First-principles data

1. the product complex of the gas-phase protolysis Ta(CH3O)5 + HI → Ta(CH3O)4I + CH3OH, singlet: ωB97X-D3(BJ) Ta-O bond length (bond that breaks during the reaction) 2.33 Å, Ta–O Mayer BO (bond cleaved in the reaction) 0.33, H-I bond length (bond that breaks during the reaction) 2.66 Å, H–I Mayer BO (bond cleaved in the reaction) 0.06, Ta-I internuclear distance for the bond formed in going from reactants to products 2.84 Å, Mayer bond index of the Ta-I bond that the reaction creates 0.77
2. gas-phase proton-transfer reaction Ta(CH3O)2F3 + CH3OH → Ta(CH3O)3F2 + HF: ωB97X-D3(BJ) interatomic distance R(Ta-O) of the newly created bond in the first product 1.88 Å, BO_Mayer(Ta–O) of the new bond in product 1 1.13, q_Hirshfeld(Ta) in product 1 0.90 e, r_H–F (new bond in product 2) 0.93 Å, Mayer bond order of the new H-F bond in the second product 0.97